Simulation summary

BaMgSr2Te4 (Cmmm), ordered, space group P2/m, 62% unlike pairs; SevenNet-l3i5 (machine-learned potential); volume 36 Å³/atom